Calculated properties

| Formula | Space group | Method | Remark | Formation energy per atom [eV/atom] |
|---|---|---|---|---|
| In5PAs3Sb | Imm2 | r2SCAN | - | -0.34 |
| orthorhombic ordered Sc0.25Ga0.25Al0.5N | Pmm2, #25 | LAK | doubtful: it includes the strain energy of another functional's geometry | -1.34 |